Calculated properties

gaseous SnH3(hmds), name: (bis(trimethylsilyl)amido)trihydridotin / ωB97X-D3(BJ) / stockholder (Hirshfeld) charge on Sn 0.46 e / charge from Hirshfeld population analysis on each terminal H bound to the central Sn -0.08 e / Hirshfeld charge on the bis(trimethylsilyl)amido ligand -0.19 e